Calculated properties

When RaAg₂SiS₄ (space group I222, #23) is calculated with DFT-r2SCAN, the median energy of the optical transitions is 6.411 eV. We ran DFT-HSE06 on MgZnAg₄Si₂S₈ (space group Amm2, #38) and found that its median energy of the optical transitions is 7.523 eV and its energy of mixing from MgAg2SiS4 and ZnAg2SiS4 in the I-42m structure is 2.513 meV/atom. We ran DFT-r2SCAN on CdZn4O5 (space group I-4) (remark: doubtful: two programs disagree under PBEsol) and found that its median energy of the optical transitions is 6.121 eV. We ran r2SCANh on ScNbO₄ (space group Cmcm, #63) and found that its median energy of the optical transitions is 9.199 eV. We ran PBEsol+D3 on CdAl4As4Se (space group Cm) and found that its median energy of the optical transitions is 4.292 eV. We ran DFT-PBEsol on Si at the Be position (SiBe) in BeO (space group P4₂/mnm, #136) (1 in 16) and found that its median energy of the optical transitions is 12.09 eV. When ZnTe (space group C222) is calculated with DFT (LDA), the median energy of the optical transitions is 3.393 eV. When In substituting for Ga (site 3 of 3) in Ga5AlN5As (space group P3) (6.67% In) is calculated with DFT-r2SCAN, the median energy of the optical transitions is 6.555 eV. When YLuO₃ (space group Pnma, #62) is calculated with DFT-PBEsol, the median energy of the optical transitions is 8.310 eV. When MgAl₂GeN₄ (space group Amm2, #38) is calculated with mTASK, the median energy of the optical transitions is 10.03 eV. We ran DFT-HSE06 on SrTe₃ (space group P4̄2₁m, #113) and found that its median energy of the optical transitions is 3.493 eV. When Sn₂TeSeO₁₀ (space group C2, #5) is calculated with B3PW91, the median energy of the optical transitions is 10.46 eV.